Computed values

We ran DFT-r2SCAN on columbite-type magnesium metavanadate and found that its mean on site force constant (Mg) is 137 N/m, its mean on site force constant (V) is 546 N/m and its mean on site force constant (O) is 247 N/m.
We ran DFT-r2SCAN on orthorhombic lithium aluminum selenide [Pna21, orthorhombic] and found that its mean on site force constant (Li) is 41 N/m, its mean on site force constant (Al) is 176 N/m and its mean on site force constant (Se) is 127 N/m.
We ran r²SCAN+rVV10 on orthorhombic AsGeSe [Pnna, orthorhombic] and found that its mean on site force constant (Ge) is 202 N/m, its mean on site force constant (As) is 147 N/m and its mean on site force constant (Se) is 127 N/m.
We ran DFT-r2SCAN on La2CuInS5 [Pnma] and found that its mean on site force constant (La) is 117 N/m, its mean on site force constant (Cu) is 60 N/m, its mean on site force constant (In) is 112 N/m and its mean on site force constant (S) is 105 N/m.